Calculated properties

Formula & Case & Theory & Remark & Result \\
\hline
(10$\bar{1}$0) surface of GaN, capped with one OH per top-layer Ga and one H per top-layer N, after uptake of 1.0 HCl per nm² & reaction HCl(g) → HCl(surface, split or whole), 0.99 nm² surface cell & RPBE//r²SCAN+rVV10 & not checked against measurements; a rebuilt layer, which a real surface needn't reach & mean reaction energy (from zero up to this coverage) -1.16 eV \\
initially bare Ag(111), after adsorbing 10.4 N per nm² & reaction N(g) → N(surface), 0.86 nm² cell & rev-vdW-DF2//r²SCAN+rVV10 & r2SCAN+rVV10 missed its lab check; a rebuilt layer, which a real surface needn't reach & mean reaction energy (from zero up to this coverage) -2.62 eV \\
initially clean Au(100) after adsorption of 17.8 H atoms per nm² & reaction H(g) → H(surface), 1.34 nm² surface cell & RPBE//r²SCAN+rVV10 & r2SCAN+rVV10 missed its lab check; a rebuilt layer, which a real surface needn't reach & mean reaction energy (from zero up to this coverage) -1.94 eV \\
initially bare monoclinic HfO$_{2}$ ($\bar{1}$11) surface at a HCl coverage of 6.9 nm⁻² & reaction HCl(g) → HCl(surface, split or whole), 1.31 nm² surface cell & rev-vdW-DF2//r²SCAN+rVV10 & not checked against measurements; a rebuilt layer, which a real surface needn't reach & mean reaction energy (from 5.3 per nm² up to this coverage) -0.56 eV \\
reconstructed clean C54-TiSi$_{2}$(001) after adsorption of 15.3 S per nm² & reaction H2S(g) → S(surface) + H2(g), 1.57 nm² surface cell & RPBE//r²SCAN+rVV10 & not checked against measurements; a rebuilt layer, which a real surface needn't reach & mean reaction energy (from zero up to this coverage) -0.80 eV \\
β-Si$_{3}$N$_{4}$(10$\bar{1}$0) after adsorption of 3.0 hydrogen atoms per nm² on the clean surface & reaction H(g) → H(surface), 1.32 nm² surface cell & r²SCAN+rVV10 & not checked against measurements; a rebuilt layer, which a real surface needn't reach & mean reaction energy (from zero up to this coverage) -4.02 eV \\
AlN(0001) with F:Al(top) = 3:4 after 2.0 HF per nm² have adsorbed & reaction HF(g) → HF(surface, split or whole), 1.00 nm² surface cell & r²SCAN+rVV10 & not checked against measurements; a rebuilt layer, which a real surface needn't reach; the polar slab has an unscreened field & mean reaction energy (from zero up to this coverage) -2.16 eV; mean reaction energy (from 1.0 per nm² up to this coverage) -2.53 eV \\
initially bare α-Al2O3(1-102), after replacing 8.2 O per nm² by S & reaction O(surface) + H2S(g) → S(surface) + H2O(g), 1.22 nm² surface cell & r²SCAN+rVV10 & not checked against measurements; a rebuilt layer, which a real surface needn't reach & mean reaction energy (from zero up to this coverage) 0.80 eV; mean reaction energy (from 6.6 per nm² up to this coverage) 0.91 eV \\
initially clean Ge(100)-p(2×2) with buckled dimers after adsorption of 12.5 I atoms per nm² & reaction I(g) → I(surface), 1.28 nm² surface cell & rev-vdW-DF2//r²SCAN+rVV10 & r2SCAN+rVV10 missed its lab check on metals; a lower structure may exist; a rebuilt layer, which a real surface needn't reach & mean reaction energy (from zero up to this coverage) -2.09 eV \\
hydroxylated MgO(111), with 13.1 bridging OH per nm², after replacing 9.8 OH per nm² by F & reaction OH(surface) + 1/2 F2(g) → F(surface) + 1/2 O2(g) + 1/2 H2(g), 0.92 nm² cell & RPBE//r²SCAN+rVV10 & not checked against measurements & mean reaction energy (from zero up to this coverage) -1.19 eV \\
H-covered 4H-SiC(000$\bar{1}$) face (H:C = 1:1 in the top layer) after 1.0 H per nm² are replaced by F & reaction H(surface) + 1/2 F2(g) → F(surface) + 1/2 H2(g), 0.98 nm² surface cell & rev-vdW-DF2//r²SCAN+rVV10 & r2SCAN+rVV10 missed its lab check on metals; on the hexagonally stacked one of this polytype's two terraces & mean reaction energy (from zero up to this coverage) -1.45 eV \\
initially clean Rh(100) after adsorption of 20.9 Cl atoms per nm² & reaction 1/2 Cl2(g) → Cl(surface), 1.15 nm² surface cell & RPBE//r²SCAN+rVV10 & r2SCAN+rVV10 missed its lab check; a rebuilt layer, which a real surface needn't reach; r2SCAN+rVV10's magnetism here may be an artefact & mean reaction energy (from zero up to this coverage) -0.72 eV; mean reaction energy (from 13.9 per nm² up to this coverage) -0.29 eV \\
TaN(100) slab (cubic polymorph), initially bare, with F surface coverage of 10.4 atoms per square nanometre & reaction F(g) → F(surface), 0.77 nm² surface cell & r²SCAN+rVV10 & not checked against measurements; r2SCAN+rVV10's magnetism here may be an artefact; the starting surface has a lower form & mean reaction energy (from zero up to this coverage) -5.57 eV \\
reconstructed hydroxylated tetragonal SrTiO$_{3}$(001), SrO-terminated, with OH bridging two Sr and lattice OH, after replacing 0.8 OH per nm² by F & reaction OH(surface) + HF(g) → F(surface) + H2O(g), 1.21 nm² surface cell & HSE06//r²SCAN+rVV10 & not checked against measurements & mean reaction energy (from zero up to this coverage) -0.81 eV \\
initially bare ZrN(100), after adsorbing 1.2 I per nm² & reaction HI(g) → I(surface) + 1/2 H2(g), 0.84 nm² cell & rev-vdW-DF2//r²SCAN+rVV10 & not checked against measurements & mean reaction energy (from zero up to this coverage) -2.43 eV \\
Ir(111), with a quarter layer of O in fcc hollows (2×2), after adsorbing 7.9 F per nm² & reaction F(g) → F(surface), 1.02 nm² cell & RPBE//r²SCAN+rVV10 & r2SCAN+rVV10 missed its lab check; a rebuilt layer, which a real surface needn't reach & mean reaction energy (from zero up to this coverage) -2.89 eV \\
initially clean Si(100)-p(2×2) with buckled dimers after adsorption of 13.5 I atoms per nm² & reaction HI(g) → I(surface) + 1/2 H2(g), 1.18 nm² surface cell & HSE06//r²SCAN+rVV10 & r2SCAN+rVV10 missed its lab check on metals; a rebuilt layer, which a real surface needn't reach & mean reaction energy (from zero up to this coverage) -0.70 eV \\
initially clean Ru(10$\bar{1}$0) after adsorption of 6.5 Br atoms per nm² & reaction 1/2 Br2(g) → Br(surface), 0.92 nm² surface cell & RPBE//r²SCAN+rVV10 & r2SCAN+rVV10 missed its lab check; r2SCAN+rVV10's magnetism here may be an artefact & mean reaction energy (from zero up to this coverage) -1.74 eV; mean reaction energy (from 4.4 per nm² up to this coverage) -1.08 eV \\
initially bare Si-Co-Si-trilayer-terminated CoSi$_{2}$(111) after adsorption of 3.6 S per nm² & reaction H2S(g) → S(surface) + H2(g), 1.10 nm² surface cell & rev-vdW-DF2//r²SCAN+rVV10 & not checked against measurements; a rebuilt layer, which a real surface needn't reach & mean reaction energy (from zero up to this coverage) -1.17 eV \\
initially adsorbate-free hexagonal La$_{2}$O$_{3}$(0001) bearing 7.5 adsorbed HBr per nm² & reaction HBr(g) → HBr(surface, split or whole), 1.20 nm² surface cell & RPBE//r²SCAN+rVV10 & not checked against measurements; a rebuilt layer, which a real surface needn't reach & mean reaction energy (from zero up to this coverage) -1.58 eV; mean reaction energy (from 5.8 per nm² up to this coverage) -2.42 eV \\
initially bare InP(110), after adsorbing 8.2 O per nm² & reaction 1/2 O2(g) → O(surface), 1.47 nm² cell & rev-vdW-DF2//r²SCAN+rVV10 & r2SCAN+rVV10 missed its lab check on metals; a rebuilt layer, which a real surface needn't reach & mean reaction energy (from zero up to this coverage) -3.00 eV; mean reaction energy (from 4.1 per nm² up to this coverage) -3.02 eV \\
initially bare monoclinic ZrO2(-111), after adsorbing 5.3 HCl per nm² & reaction HCl(g) → HCl(surface, split or whole), 1.33 nm² cell & RPBE//r²SCAN+rVV10 & not checked against measurements; a rebuilt layer, which a real surface needn't reach & mean reaction energy (from 3.0 per nm² up to this coverage) -0.59 eV \\
fluorinated anatase TiO$_{2}$(101) with 5.2 terminal and 5.2 bridge-bonded F/nm², after 2:1 F-for-O substitution at 0.9 O/nm² & reaction O(surface) + 2 HF(g) → 2 F(surface) + H2O(g), 1.16 nm² surface cell & HSE06//r²SCAN+rVV10 & not checked against measurements; a rebuilt layer, which a real surface needn't reach & mean reaction energy (from zero up to this coverage) -0.19 eV \\